* rhombohedral MnPdF₆ in R3̄, rhombohedral: r2SCAN+U magnetic moment per atom 0.00 μB/atom
* rhombohedral lanthanum aluminium oxide, N at the O position complexed with an O vacancy defect (NO–VO): r2SCAN (remark: N_O–v_O(+5) may not be converged) (5+/3+) defect level above the top of the valence band 0.04 eV
* VMn2Ni9 in P4/mmm: r2SCAN with spin–orbit coupling MCA constant -0.54 MJ/m³, magnetocrystalline anisotropy energy -0.075 meV per magnetic atom
* monolayer arsenene on Sb(01-12): r2SCAN+rVV10 interlayer spacing at the contact 3.234 angstrom
* rhombohedral Rb₂KPa₃S₈ in R3m, rhombohedral: HSE06 calculated bandgap 0.29 eV
* trigonal SnAs₄Se₇ in P3̄m1, trigonal: HSE06 with spin–orbit coupling intrinsic Seebeck coefficient along the c axis at 300 K -320 μV K⁻¹, intrinsic Seebeck coefficient along the c axis at 600 K 279 μV K⁻¹
* Hf4Mn3Cu in Pmmm: r2SCAN with spin–orbit coupling MCA constant 5.18 MJ/m³, magnetocrystalline anisotropy energy 1.5 meV per magnetic atom, anisotropy field 26 T, hardness parameter κ 5.08, theoretical (BH)_max 50 kJ/m³
* monoclinic Zn₃Se₂S in Cc, monoclinic: r2SCAN hole effective mass including the polaron correction 0.80 m₀
* Rb5LiO2Te in P4/mmm, Ba on Rb's site, site 4i at 0 0.5 0.26, in the growth that favours it most: r2SCAN+rVV10 with HSE06 band edges (remark: further charges may be stable) defect formation energy ΔH_D,q (q = +1, E_F = E_V) -0.83 eV, defect formation energy ΔH_D,q (q = 0, E_F = E_V) 1.03 eV
* orthorhombic NaAuBr₄·2H₂O in Pnma, orthorhombic: r2SCAN+rVV10 V_zz(Au) -2.07 ×10²¹ V/m², gold electric field gradient (EFG) asymmetry parameter 0.40
* HfNi5 in F-43m, neutral Hf vacancy, Hf-rich: r2SCAN formation energy without structural relaxation 5.79 eV
* orthorhombic HfVFe in Amm2, orthorhombic: r2SCAN with spin–orbit coupling theoretical (BH)_max 8 kJ/m³